At the r²SCAN+SOC level, TaVMoRu in P4mm shows a density of states within about 0.2 eV of the Fermi energy of 0.373 states/eV per atom and an avg. Fermi velocity vF of 3.875 10⁵ m/s.
According to DFT (PBEsol), CdCu3O4 in R3m has a formation enthalpy of -0.53 eV atom⁻¹.
According to r²SCAN0, Ag2O3 in Fdd2 (-3% biaxial strain in the (100) plane) has a computed minimum direct band gap of 3.101 eV, an energy difference ΔE with respect to the unstrained lattice of 14.88 meV atom⁻¹ and an average in-plane stress (tensile positive) of -6.695 GPa.
According to r2SCAN meta-GGA, CaZn3SeTeS2 in Pmm2 (remark: doubtful) has a direction-averaged hole mass mh (harmonic mean) of 0.455 m_0.
According to DFT-LDA, As2Se3 in R-3m (+2.4% biaxial strain in the (0001) plane) has an energy difference ΔE with respect to the unstrained lattice of 8.906 meV atom⁻¹ and an average in-plane stress (tensile positive) of 2.730 GPa.
At the r²SCAN+D3(BJ)+SOC level, AuInSn in P42/mmc shows a density of states within about 0.2 eV of the Fermi energy of 0.310 states/eV per atom.
According to HSEsol, Cs2LiAlCl6 in P-3m1 has a computed energy gap of 6.05 eV.
According to mBEEF, Mo3Ir in Pm-3n (+2% strain along [111], no Poisson relaxation) has a density of states within about 0.2 eV of the Fermi energy of 1.054 states/eV per atom, an energy difference ΔE with respect to the unstrained lattice of 7.099 meV atom⁻¹ and a σ (uniaxial, tension positive) of 8.289 GPa.